Computed values

Compound  Space group  Theory  Result
Rb3Ce2UTe6  C2/m  HSE06  theoretical minimum direct band gap 1.57 eV
strontium cobalt tungstate (Sr₂CoWO₆)  P1̄  HSE06  theoretical minimum direct band gap 3.41 eV; theoretical electronic band gap Eg with SOC included 3.17 eV